Computed values

Crystal	Method	Remark	log10 of an upper bound on the rate constant in s⁻¹ at 300 °C, in 100 Pa of N2
gas-phase reaction cyclo[CH(CH(CH3)2)CH2CH2CH(CH3)CH2CH2] → cyclo[CH(CH3)CH2CH2CHCH2CH2] + CH3CHCH3	a collision-limit estimate on r²SCAN-D4//PBE0-D3(BJ) with Lindemann falloff	not checked against measurements	-5.8